{"formula": "amorphous In-Ga-Zn oxide (In:Ga:Zn = 2:1:3)", "case": "O atom (neighbours Zn at 2.03 Å (which has 4 O), In at 2.08 Å (4 O), In at 2.25 Å (4 O), In at 2.31 Å (6 O); 2.71 Å from the defect) at an O vacancy (charge +1; the missing O was bonded to 2 In, 1 Ga and 1 Zn; nearest metals In at 1.9 Å, Zn at 2.2 Å, Ga at 2.3 Å, In at 2.8 Å and Zn at 3.7 Å)", "xc": "r²SCAN", "remark": "not checked against measurements; a learned potential made the glass; this form is never the stable one in HSE06", "A_iso(¹⁷O) [MHz]": -63.4, "¹⁷O hyperfine principal value (smallest in magnitude) [MHz]": -51.7, "¹⁷O hyperfine principal value (intermediate in magnitude) [MHz]": -52.2, "¹⁷O hyperfine principal value (largest in magnitude) [MHz]": -86.3}
{"formula": "InGaZnO4 (amorphous)", "case": "O atom (neighbours Ga at 2.03 Å (which has 5 O), Ga at 2.07 Å (5 O), In at 2.08 Å (5 O), In at 2.20 Å (6 O); 2.53 Å from the defect) at an O vacancy holding two H (charge +1; as two H on metals; the missing O was bonded to 3 In and 1 Zn; nearest metals Zn at 1.7 Å, In at 2.3 Å, In at 2.3 Å, In at 2.5 Å and Zn at 3.0 Å)", "xc": "LAK on r2SCAN geometries", "remark": "a learned potential made the glass; the structure isn't a minimum in HSE06; this form is never the stable one in HSE06", "A_iso(¹⁷O) [MHz]": -16.8, "¹⁷O hyperfine principal value (smallest in magnitude) [MHz]": -6.4, "¹⁷O hyperfine principal value (intermediate in magnitude) [MHz]": -6.5, "¹⁷O hyperfine principal value (largest in magnitude) [MHz]": -37.4}
{"formula": "non-crystalline In–Ga–Zn oxide with [In]:[Ga]:[Zn] = 4:1:1", "case": "O atom (neighbours Zn at 1.97 Å (which has 4 O), In at 2.16 Å (5 O), In at 2.21 Å (4 O), In at 2.29 Å (6 O); 2.87 Å from the defect) at an O vacancy (charge +1; the missing O was bonded to 3 In and 2 Zn; nearest metals In at 2.4 Å, Zn at 2.4 Å, In at 2.5 Å, Zn at 2.5 Å and In at 2.6 Å)", "xc": "r²SCAN", "remark": "not checked against measurements; a learned potential made the glass; it may ionize in a larger cell; this form is never the stable one in HSE06", "A_iso(¹⁷O) [MHz]": -70.1, "¹⁷O hyperfine principal value (smallest in magnitude) [MHz]": -59.4, "¹⁷O hyperfine principal value (intermediate in magnitude) [MHz]": -59.7, "¹⁷O hyperfine principal value (largest in magnitude) [MHz]": -91.3}
{"formula": "amorphous Ga-Zn oxide (Ga:Zn = 2:1)", "case": "O atom (neighbours Ga at 1.83 Å (which has 4 O), Ga at 1.83 Å (3 O), Zn at 2.06 Å (5 O); 3.17 Å from the defect) at an O vacancy (charge +1; the missing O was bonded to 3 Ga; nearest metals Ga at 1.9 Å, Ga at 2.1 Å, Ga at 2.4 Å, Ga at 2.8 Å and Zn at 3.1 Å)", "xc": "LAK on r2SCAN geometries", "remark": "not checked against measurements; a learned potential made the glass; this form is never the stable one in HSE06", "A_iso(¹⁷O) [MHz]": -42.1, "¹⁷O hyperfine principal value (smallest in magnitude) [MHz]": -32.3, "¹⁷O hyperfine principal value (intermediate in magnitude) [MHz]": -32.6, "¹⁷O hyperfine principal value (largest in magnitude) [MHz]": -61.4}
{"formula": "non-crystalline In–Ga–Zn oxide with [In]:[Ga]:[Zn] = 1:4:1", "case": "O atom (neighbours Zn at 1.97 Å (which has 4 O), Zn at 2.00 Å (5 O), Ga at 2.03 Å (5 O), In at 2.35 Å (4 O); 3.25 Å from the defect) at an O vacancy holding one H (charge 0; as H on metal; the missing O was bonded to 1 In, 1 Ga and 1 Zn; nearest metals Ga at 1.7 Å, In at 1.8 Å, Zn at 2.1 Å, Ga at 3.5 Å and Zn at 3.6 Å)", "xc": "HSE06 on r2SCAN geometries", "remark": "not checked against measurements; a learned potential made the glass; it may ionize in a larger cell; this form is never the stable one in HSE06", "A_iso(¹⁷O) [MHz]": -65.8, "¹⁷O hyperfine principal value (smallest in magnitude) [MHz]": -55.8, "¹⁷O hyperfine principal value (intermediate in magnitude) [MHz]": -56.0, "¹⁷O hyperfine principal value (largest in magnitude) [MHz]": -85.5}
{"formula": "non-crystalline In–Ga–Zn oxide with [In]:[Ga]:[Zn] = 5:1:6", "case": "O atom (neighbours Zn at 1.95 Å (which has 4 O), Zn at 1.98 Å (4 O), Zn at 2.04 Å (5 O), In at 2.21 Å (4 O); 3.39 Å from the defect) at an O vacancy (charge +1; the missing O was bonded to 1 In, 1 Ga and 2 Zn; nearest metals Ga at 1.9 Å, In at 2.0 Å, Zn at 2.0 Å, Zn at 2.8 Å and Zn at 2.9 Å)", "xc": "LAK on r2SCAN geometries", "remark": "not checked against measurements; a learned potential made the glass; it may ionize in a larger cell; this form is never the stable one in HSE06", "A_iso(¹⁷O) [MHz]": -40.3, "¹⁷O hyperfine principal value (smallest in magnitude) [MHz]": -31.9, "¹⁷O hyperfine principal value (intermediate in magnitude) [MHz]": -32.3, "¹⁷O hyperfine principal value (largest in magnitude) [MHz]": -56.7}
{"formula": "non-crystalline In–Ga–Zn oxide with [In]:[Ga]:[Zn] = 3:1:2", "case": "O atom (neighbours Zn at 2.00 Å (which has 4 O), Zn at 2.05 Å (4 O), In at 2.11 Å (5 O), In at 2.20 Å (5 O); 2.52 Å from the defect) at interstitial H (charge 0; as H on metal; nearest metals Zn at 1.9 Å, In at 2.1 Å, In at 2.4 Å, Zn at 2.8 Å and In at 3.3 Å)", "xc": "HSE06 on r2SCAN geometries", "remark": "a learned potential made the glass; the structure isn't a minimum in HSE06; this form is never the stable one in HSE06", "A_iso(¹⁷O) [MHz]": -24.0, "¹⁷O hyperfine principal value (smallest in magnitude) [MHz]": -4.8, "¹⁷O hyperfine principal value (intermediate in magnitude) [MHz]": -5.2, "¹⁷O hyperfine principal value (largest in magnitude) [MHz]": -62.2}
{"formula": "a-InZnO (In:Zn = 1:3)", "case": "O atom (neighbours Zn at 1.99 Å (which has 4 O), Zn at 2.06 Å (5 O), In at 2.12 Å (5 O), In at 2.18 Å (4 O); 3.13 Å from the defect) at an O vacancy (charge +1; the missing O was bonded to 1 In and 3 Zn; nearest metals In at 1.9 Å, Zn at 2.2 Å, Zn at 2.5 Å, Zn at 2.5 Å and In at 3.3 Å)", "xc": "HSE06 on r2SCAN geometries", "remark": "not checked against measurements; a learned potential made the glass; it may ionize in a larger cell; this form is never the stable one in HSE06", "A_iso(¹⁷O) [MHz]": -91.0, "¹⁷O hyperfine principal value (smallest in magnitude) [MHz]": -81.0, "¹⁷O hyperfine principal value (intermediate in magnitude) [MHz]": -81.0, "¹⁷O hyperfine principal value (largest in magnitude) [MHz]": -109}
{"formula": "a-InGaO (In:Ga = 1:2)", "case": "O atom (neighbours Ga at 1.89 Å (which has 4 O), Ga at 1.95 Å (3 O), In at 2.16 Å (5 O), In at 2.28 Å (7 O); 3.01 Å from the defect) at an O vacancy holding one H (charge 0; as H on metal; the missing O was bonded to 2 Ga; nearest metals Ga at 1.6 Å, Ga at 1.9 Å, Ga at 2.6 Å, In at 3.2 Å and Ga at 3.5 Å)", "xc": "LAK on r2SCAN geometries", "remark": "not checked against measurements; a learned potential made the glass; it may ionize in a larger cell; this form is never the stable one in HSE06", "A_iso(¹⁷O) [MHz]": -67.1, "¹⁷O hyperfine principal value (smallest in magnitude) [MHz]": -60.6, "¹⁷O hyperfine principal value (intermediate in magnitude) [MHz]": -60.7, "¹⁷O hyperfine principal value (largest in magnitude) [MHz]": -80.0}
{"formula": "amorphous In-Ga-Zn oxide (In:Ga:Zn = 1:1:2)", "case": "O atom (neighbours Ga at 1.94 Å (which has 4 O), Zn at 1.94 Å (4 O), Zn at 2.03 Å (4 O); 2.32 Å from the defect) at interstitial H (charge 0; as H on metal; nearest metals Zn at 1.8 Å, Zn at 1.8 Å, Ga at 2.5 Å, Zn at 2.9 Å and Zn at 3.0 Å)", "xc": "r²SCAN", "remark": "a learned potential made the glass; the structure isn't a minimum in HSE06; this form is never the stable one in HSE06", "A_iso(¹⁷O) [MHz]": -33.9, "¹⁷O hyperfine principal value (smallest in magnitude) [MHz]": -8.0, "¹⁷O hyperfine principal value (intermediate in magnitude) [MHz]": -8.3, "¹⁷O hyperfine principal value (largest in magnitude) [MHz]": -85.3}
{"formula": "non-crystalline In–Ga–Zn oxide with [In]:[Ga]:[Zn] = 1:2:1", "case": "O atom (neighbours In at 2.15 Å (which has 5 O), In at 2.17 Å (5 O), In at 2.18 Å (5 O), In at 2.19 Å (6 O); 2.79 Å from the defect) at an O vacancy (charge +1; the missing O was bonded to 2 In, 1 Ga and 1 Zn; nearest metals Zn at 2.1 Å, In at 2.2 Å, In at 2.3 Å, Ga at 2.5 Å and In at 3.3 Å)", "xc": "HSE06 on r2SCAN geometries", "remark": "not checked against measurements; a learned potential made the glass; this form is never the stable one in HSE06", "A_iso(¹⁷O) [MHz]": -66.3, "¹⁷O hyperfine principal value (smallest in magnitude) [MHz]": -57.7, "¹⁷O hyperfine principal value (intermediate in magnitude) [MHz]": -58.4, "¹⁷O hyperfine principal value (largest in magnitude) [MHz]": -83.0}
{"formula": "amorphous In-Ga-Zn oxide (In:Ga:Zn = 2:1:1)", "case": "O atom (neighbours Zn at 2.07 Å (which has 4 O), In at 2.10 Å (5 O), In at 2.11 Å (5 O), In at 2.40 Å (6 O); 3.09 Å from the defect) at an O vacancy (charge +1; the missing O was bonded to 3 In and 1 Zn; nearest metals In at 2.1 Å, Zn at 2.2 Å, In at 2.2 Å, In at 2.6 Å and Ga at 3.3 Å)", "xc": "HSE06 on r2SCAN geometries", "remark": "not checked against measurements; a learned potential made the glass; it may ionize in a larger cell; this form is never the stable one in HSE06", "A_iso(¹⁷O) [MHz]": -59.3, "¹⁷O hyperfine principal value (smallest in magnitude) [MHz]": -51.6, "¹⁷O hyperfine principal value (intermediate in magnitude) [MHz]": -51.9, "¹⁷O hyperfine principal value (largest in magnitude) [MHz]": -74.5}
{"formula": "amorphous In-Ga-Zn oxide (In:Ga:Zn = 1:3:6)", "case": "O atom (neighbours Zn at 1.91 Å (which has 3 O), Zn at 1.93 Å (4 O), Zn at 2.00 Å (4 O), Zn at 2.01 Å (3 O); 3.84 Å from the defect) at an O vacancy holding one H (charge 0; as H on metal; the missing O was bonded to 1 Ga and 3 Zn; nearest metals Zn at 1.8 Å, Ga at 1.9 Å, Zn at 2.2 Å, Zn at 2.7 Å and Zn at 3.5 Å)", "xc": "r²SCAN", "remark": "not checked against measurements; a learned potential made the glass; it may ionize in a larger cell; this form is never the stable one in HSE06", "A_iso(¹⁷O) [MHz]": -94.0, "¹⁷O hyperfine principal value (smallest in magnitude) [MHz]": -81.0, "¹⁷O hyperfine principal value (intermediate in magnitude) [MHz]": -82.0, "¹⁷O hyperfine principal value (largest in magnitude) [MHz]": -119}
{"formula": "non-crystalline In–Ga–Zn oxide with [In]:[Ga]:[Zn] = 2:3:1", "case": "O atom (neighbours Zn at 1.97 Å (which has 4 O), In at 2.13 Å (5 O), In at 2.25 Å (6 O), In at 2.49 Å (4 O); 2.1 Å from the defect) at an O vacancy (charge +1; the missing O was bonded to 2 In and 1 Ga; nearest metals In at 1.7 Å, Ga at 1.8 Å, In at 2.5 Å, Ga at 2.9 Å and Zn at 3.0 Å)", "xc": "LAK on r2SCAN geometries", "remark": "not checked against measurements; a learned potential made the glass; this form is never the stable one in HSE06", "A_iso(¹⁷O) [MHz]": -83.0, "¹⁷O hyperfine principal value (smallest in magnitude) [MHz]": -71.0, "¹⁷O hyperfine principal value (intermediate in magnitude) [MHz]": -71.0, "¹⁷O hyperfine principal value (largest in magnitude) [MHz]": -108}
{"formula": "a-GaZnO (Ga:Zn = 1:1)", "case": "O atom (neighbours Ga at 1.85 Å (which has 3 O), Ga at 1.89 Å (4 O), Zn at 1.93 Å (4 O); 3.13 Å from the defect) at an O vacancy (charge +1; the missing O was bonded to 2 Ga and 1 Zn; nearest metals Ga at 1.9 Å, Ga at 1.9 Å, Ga at 3.5 Å, Ga at 3.6 Å and Zn at 3.6 Å)", "xc": "r²SCAN", "remark": "not checked against measurements; a learned potential made the glass; the structure isn't a minimum in HSE06; this form is never the stable one in HSE06", "A_iso(¹⁷O) [MHz]": -40.8, "¹⁷O hyperfine principal value (smallest in magnitude) [MHz]": -28.7, "¹⁷O hyperfine principal value (intermediate in magnitude) [MHz]": -29.0, "¹⁷O hyperfine principal value (largest in magnitude) [MHz]": -64.6}
{"formula": "amorphous In-Ga-Zn oxide (In:Ga:Zn = 5:1:3)", "case": "O atom (neighbours Ga at 1.82 Å (which has 3 O), In at 2.08 Å (5 O), In at 2.19 Å (6 O); 2.92 Å from the defect) at an O vacancy (charge +1; the missing O was bonded to 1 In, 1 Ga and 1 Zn; nearest metals Ga at 1.6 Å, Zn at 1.7 Å, In at 2.3 Å, Zn at 3.4 Å and In at 3.5 Å)", "xc": "LAK on r2SCAN geometries", "remark": "not checked against measurements; a learned potential made the glass; it may ionize in a larger cell; this form is never the stable one in HSE06", "A_iso(¹⁷O) [MHz]": -56.1, "¹⁷O hyperfine principal value (smallest in magnitude) [MHz]": -44.4, "¹⁷O hyperfine principal value (intermediate in magnitude) [MHz]": -44.8, "¹⁷O hyperfine principal value (largest in magnitude) [MHz]": -79.2}
{"formula": "amorphous In-Ga-Zn oxide (In:Ga:Zn = 3:2:1)", "case": "O atom (neighbours Ga at 1.99 Å (which has 5 O), Zn at 2.10 Å (5 O), In at 2.16 Å (6 O), In at 2.27 Å (6 O); 6.46 Å from the defect) at interstitial H (charge 0; as H on metal; nearest metals Ga at 1.8 Å, In at 2.0 Å, Zn at 2.4 Å, In at 2.5 Å and Ga at 2.8 Å)", "xc": "HSE06 on r2SCAN geometries", "remark": "a learned potential made the glass; the structure isn't a minimum in HSE06; this form is never the stable one in HSE06", "A_iso(¹⁷O) [MHz]": -12.3, "¹⁷O hyperfine principal value (smallest in magnitude) [MHz]": 3.4, "¹⁷O hyperfine principal value (intermediate in magnitude) [MHz]": 3.9, "¹⁷O hyperfine principal value (largest in magnitude) [MHz]": -44.3}
{"formula": "In2O3 (amorphous)", "case": "O atom (neighbours In at 2.12 Å (which has 5 O), In at 2.22 Å (5 O), In at 2.24 Å (5 O), In at 2.50 Å (6 O); 3.56 Å from the defect) at an O vacancy holding one H (charge 0; as H on metal; the missing O was bonded to 3 In; nearest metals In at 2.1 Å, In at 2.5 Å, In at 2.5 Å, In at 3.3 Å and In at 3.6 Å)", "xc": "LAK on r2SCAN geometries", "remark": "not checked against measurements; a learned potential made the glass; it may ionize in a larger cell; this form is never the stable one in HSE06", "A_iso(¹⁷O) [MHz]": -45.1, "¹⁷O hyperfine principal value (smallest in magnitude) [MHz]": -35.5, "¹⁷O hyperfine principal value (intermediate in magnitude) [MHz]": -35.9, "¹⁷O hyperfine principal value (largest in magnitude) [MHz]": -63.9}
{"formula": "a-GaZnO (Ga:Zn = 1:5)", "case": "O atom (neighbours Zn at 1.92 Å (which has 3 O), Zn at 1.93 Å (3 O), Zn at 1.93 Å (4 O), Zn at 2.28 Å (4 O); 3.29 Å from the defect) at an O vacancy (charge +1; the missing O was bonded to 4 Zn; nearest metals Zn at 1.8 Å, Zn at 2.3 Å, Zn at 2.5 Å, Zn at 2.7 Å and Zn at 3.1 Å)", "xc": "LAK on r2SCAN geometries", "remark": "not checked against measurements; a learned potential made the glass; it may ionize in a larger cell; this form is never the stable one in HSE06", "A_iso(¹⁷O) [MHz]": -37.6, "¹⁷O hyperfine principal value (smallest in magnitude) [MHz]": -31.2, "¹⁷O hyperfine principal value (intermediate in magnitude) [MHz]": -31.3, "¹⁷O hyperfine principal value (largest in magnitude) [MHz]": -50.3}
{"formula": "amorphous Ga2O3", "case": "O atom (neighbours Ga at 1.85 Å (which has 4 O), Ga at 1.98 Å (5 O), Ga at 2.02 Å (4 O); 2.79 Å from the defect) at an O vacancy holding one H (charge 0; as H on metal; the missing O was bonded to 3 Ga; nearest metals Ga at 1.8 Å, Ga at 2.0 Å, Ga at 2.1 Å, Ga at 3.2 Å and Ga at 3.4 Å)", "xc": "HSE06 on r2SCAN geometries", "remark": "not checked against measurements; a learned potential made the glass; this form is never the stable one in HSE06", "A_iso(¹⁷O) [MHz]": -98.0, "¹⁷O hyperfine principal value (smallest in magnitude) [MHz]": -70.0, "¹⁷O hyperfine principal value (intermediate in magnitude) [MHz]": -71.0, "¹⁷O hyperfine principal value (largest in magnitude) [MHz]": -154}
{"formula": "non-crystalline In–Ga–Zn oxide with [In]:[Ga]:[Zn] = 1:3:2", "case": "O atom (neighbours Ga at 1.90 Å (which has 5 O), Ga at 1.96 Å (5 O), Zn at 2.03 Å (4 O), Zn at 2.12 Å (5 O); 2.67 Å from the defect) at interstitial H (charge 0; as H on metal; nearest metals Zn at 1.6 Å, Ga at 2.5 Å, Zn at 2.8 Å, Ga at 3.0 Å and In at 3.2 Å)", "xc": "r²SCAN", "remark": "a learned potential made the glass; the structure isn't a minimum in HSE06; this form is never the stable one in HSE06", "A_iso(¹⁷O) [MHz]": -31.3, "¹⁷O hyperfine principal value (smallest in magnitude) [MHz]": -14.8, "¹⁷O hyperfine principal value (intermediate in magnitude) [MHz]": -14.9, "¹⁷O hyperfine principal value (largest in magnitude) [MHz]": -64.2}
{"formula": "a-InZnO (In:Zn = 1:1)", "case": "O atom (neighbours Zn at 1.97 Å (which has 4 O), In at 2.05 Å (5 O), In at 2.11 Å (6 O); 2.39 Å from the defect) at interstitial H (charge 0; as H on metal; nearest metals Zn at 1.8 Å, Zn at 1.8 Å, In at 2.9 Å, In at 3.0 Å and Zn at 3.2 Å)", "xc": "r²SCAN", "remark": "a learned potential made the glass; the structure isn't a minimum in HSE06; this form is never the stable one in HSE06", "A_iso(¹⁷O) [MHz]": -28.0, "¹⁷O hyperfine principal value (smallest in magnitude) [MHz]": -4.2, "¹⁷O hyperfine principal value (intermediate in magnitude) [MHz]": -4.7, "¹⁷O hyperfine principal value (largest in magnitude) [MHz]": -75.2}
{"formula": "a-InZnO (In:Zn = 2:1)", "case": "O atom (neighbours In at 2.08 Å (which has 3 O), In at 2.12 Å (5 O), In at 2.29 Å (6 O); 2.53 Å from the defect) at an O vacancy (charge +1; the missing O was bonded to 4 In; nearest metals In at 1.7 Å, In at 2.4 Å, In at 2.5 Å, In at 2.8 Å and Zn at 3.6 Å)", "xc": "LAK on r2SCAN geometries", "remark": "not checked against measurements; a learned potential made the glass; it may ionize in a larger cell; this form is never the stable one in HSE06", "A_iso(¹⁷O) [MHz]": -31.2, "¹⁷O hyperfine principal value (smallest in magnitude) [MHz]": -19.6, "¹⁷O hyperfine principal value (intermediate in magnitude) [MHz]": -20.2, "¹⁷O hyperfine principal value (largest in magnitude) [MHz]": -54.0}
{"formula": "amorphous In-Ga oxide (In:Ga = 3:1)", "case": "O atom (neighbours Ga at 1.80 Å (which has 3 O), In at 2.20 Å (6 O), In at 2.22 Å (6 O); 2.91 Å from the defect) at an O vacancy (charge +1; the missing O was bonded to 1 In and 2 Ga; nearest metals Ga at 1.7 Å, In at 2.1 Å, Ga at 2.4 Å, Ga at 2.7 Å and Ga at 3.5 Å)", "xc": "LAK on r2SCAN geometries", "remark": "not checked against measurements; a learned potential made the glass; this form is never the stable one in HSE06", "A_iso(¹⁷O) [MHz]": -55.4, "¹⁷O hyperfine principal value (smallest in magnitude) [MHz]": -34.8, "¹⁷O hyperfine principal value (intermediate in magnitude) [MHz]": -35.5, "¹⁷O hyperfine principal value (largest in magnitude) [MHz]": -96.0}
{"formula": "non-crystalline In–Ga–Zn oxide with [In]:[Ga]:[Zn] = 1:1:4", "case": "O atom (neighbours Zn at 1.93 Å (which has 4 O), Zn at 1.93 Å (4 O), Zn at 1.94 Å (3 O); 2.42 Å from the defect) at interstitial H (charge 0; as H on metal; nearest metals Zn at 1.8 Å, Zn at 1.8 Å, Ga at 3.1 Å, In at 3.1 Å and Zn at 3.2 Å)", "xc": "LAK on r2SCAN geometries", "remark": "a learned potential made the glass; the structure isn't a minimum in HSE06; this form is never the stable one in HSE06", "A_iso(¹⁷O) [MHz]": -45.6, "¹⁷O hyperfine principal value (smallest in magnitude) [MHz]": -18.6, "¹⁷O hyperfine principal value (intermediate in magnitude) [MHz]": -18.9, "¹⁷O hyperfine principal value (largest in magnitude) [MHz]": -99.3}
{"formula": "non-crystalline In–Ga–Zn oxide with [In]:[Ga]:[Zn] = 2:1:2", "case": "O atom (neighbours Ga at 1.84 Å (which has 3 O), In at 2.12 Å (4 O), In at 2.23 Å (6 O); 3.05 Å from the defect) at an O vacancy (charge +1; the missing O was bonded to 2 In, 1 Ga and 1 Zn; nearest metals Ga at 1.8 Å, Zn at 1.9 Å, In at 2.7 Å, In at 2.7 Å and Zn at 3.3 Å)", "xc": "r²SCAN", "remark": "not checked against measurements; a learned potential made the glass; this form is never the stable one in HSE06", "A_iso(¹⁷O) [MHz]": -40.1, "¹⁷O hyperfine principal value (smallest in magnitude) [MHz]": -28.5, "¹⁷O hyperfine principal value (intermediate in magnitude) [MHz]": -28.9, "¹⁷O hyperfine principal value (largest in magnitude) [MHz]": -63.1}
{"formula": "amorphous In-Zn oxide (In:Zn = 1:5)", "case": "O atom (neighbours Zn at 1.97 Å (which has 4 O), Zn at 2.05 Å (4 O), Zn at 2.07 Å (4 O), In at 2.18 Å (3 O); 2.74 Å from the defect) at an O vacancy holding one H (charge 0; as H on metal; the missing O was bonded to 1 In and 2 Zn; nearest metals In at 1.7 Å, Zn at 2.2 Å, Zn at 2.5 Å, Zn at 2.6 Å and Zn at 3.1 Å)", "xc": "LAK on r2SCAN geometries", "remark": "not checked against measurements; a learned potential made the glass; this form is never the stable one in HSE06", "A_iso(¹⁷O) [MHz]": -34.3, "¹⁷O hyperfine principal value (smallest in magnitude) [MHz]": -21.3, "¹⁷O hyperfine principal value (intermediate in magnitude) [MHz]": -21.4, "¹⁷O hyperfine principal value (largest in magnitude) [MHz]": -60.3}
{"formula": "non-crystalline In–Ga–Zn oxide with [In]:[Ga]:[Zn] = 3:1:1", "case": "O atom (neighbours In at 2.07 Å (which has 4 O), In at 2.13 Å (4 O), In at 2.40 Å (6 O); 2.1 Å from the defect) at an O vacancy (charge +1; the missing O was bonded to 4 In; nearest metals In at 1.9 Å, In at 2.1 Å, In at 2.3 Å, In at 2.8 Å and Zn at 3.8 Å)", "xc": "r²SCAN", "remark": "not checked against measurements; a learned potential made the glass; the structure isn't a minimum in HSE06; this form is never the stable one in HSE06", "A_iso(¹⁷O) [MHz]": -52.8, "¹⁷O hyperfine principal value (smallest in magnitude) [MHz]": -39.2, "¹⁷O hyperfine principal value (intermediate in magnitude) [MHz]": -39.4, "¹⁷O hyperfine principal value (largest in magnitude) [MHz]": -79.8}
{"formula": "a-InGaO (In:Ga = 1:1)", "case": "O atom (neighbours Ga at 1.87 Å (which has 3 O), Ga at 1.94 Å (5 O), In at 2.27 Å (5 O); 3.38 Å from the defect) at an O vacancy (charge +1; the missing O was bonded to 1 In and 2 Ga; nearest metals Ga at 1.9 Å, Ga at 2.0 Å, In at 2.5 Å, In at 2.9 Å and Ga at 3.2 Å)", "xc": "LAK on r2SCAN geometries", "remark": "not checked against measurements; a learned potential made the glass; it may ionize in a larger cell; this form is never the stable one in HSE06", "A_iso(¹⁷O) [MHz]": -40.3, "¹⁷O hyperfine principal value (smallest in magnitude) [MHz]": -28.6, "¹⁷O hyperfine principal value (intermediate in magnitude) [MHz]": -29.1, "¹⁷O hyperfine principal value (largest in magnitude) [MHz]": -63.3}
{"formula": "amorphous Ga-Zn oxide (Ga:Zn = 5:1)", "case": "O atom (neighbours Ga at 1.85 Å (which has 3 O), Ga at 1.91 Å (5 O), Zn at 1.95 Å (4 O); 2.86 Å from the defect) at an O vacancy (charge +1; the missing O was bonded to 3 Ga; nearest metals Ga at 1.7 Å, Ga at 1.8 Å, Ga at 2.3 Å, Ga at 3.4 Å and Ga at 3.4 Å)", "xc": "r²SCAN", "remark": "not checked against measurements; a learned potential made the glass; this form is never the stable one in HSE06", "A_iso(¹⁷O) [MHz]": -60.0, "¹⁷O hyperfine principal value (smallest in magnitude) [MHz]": -45.5, "¹⁷O hyperfine principal value (intermediate in magnitude) [MHz]": -46.2, "¹⁷O hyperfine principal value (largest in magnitude) [MHz]": -88.2}
{"formula": "amorphous In-Ga-Zn oxide (In:Ga:Zn = 4:2:3)", "case": "O atom (neighbours Ga at 1.92 Å (which has 5 O), Zn at 2.01 Å (4 O), In at 2.15 Å (6 O); 2.89 Å from the defect) at an O vacancy (charge +1; the missing O was bonded to 1 In, 1 Ga and 1 Zn; nearest metals In at 1.5 Å, Zn at 2.1 Å, Zn at 2.8 Å, Ga at 3.2 Å and Ga at 3.4 Å)", "xc": "HSE06 on r2SCAN geometries", "remark": "not checked against measurements; a learned potential made the glass; this form is never the stable one in HSE06", "A_iso(¹⁷O) [MHz]": -54.6, "¹⁷O hyperfine principal value (smallest in magnitude) [MHz]": -44.4, "¹⁷O hyperfine principal value (intermediate in magnitude) [MHz]": -44.6, "¹⁷O hyperfine principal value (largest in magnitude) [MHz]": -74.7}
{"formula": "a-InZnO (In:Zn = 5:1)", "case": "O atom (neighbours Zn at 1.99 Å (which has 4 O), In at 2.15 Å (6 O), In at 2.20 Å (5 O), In at 2.31 Å (6 O); 2.74 Å from the defect) at an O vacancy holding two H (charge +1; as two H on metals; the missing O was bonded to 4 In and 1 Zn; nearest metals Zn at 1.9 Å, In at 2.4 Å, In at 2.6 Å, In at 2.8 Å and In at 2.8 Å)", "xc": "HSE06 on r2SCAN geometries", "remark": "a learned potential made the glass; the structure isn't a minimum in HSE06; this form is never the stable one in HSE06", "A_iso(¹⁷O) [MHz]": -11.1, "¹⁷O hyperfine principal value (smallest in magnitude) [MHz]": -1.9, "¹⁷O hyperfine principal value (intermediate in magnitude) [MHz]": -2.0, "¹⁷O hyperfine principal value (largest in magnitude) [MHz]": -29.5}